Computed values

| Crystal | Case | Method | Remark | Quadrupole coupling C_Q of ¹⁷O [MHz] |
|---|---|---|---|---|
| non-crystalline InGaZnO₄ | O atom (bonded to 1 Ga and 3 Zn; 3.43 Å from the defect) at interstitial H (charge -1; as H on metal; nearest metals Zn at 1.7 Å, In at 1.9 Å, Zn at 2.6 Å, Zn at 3.4 Å and Ga at 3.4 Å) | HSE06 on r2SCAN geometries | such values missed their lab check; a learned potential made the glass; usually not the lowest form at this charge | -2.14 |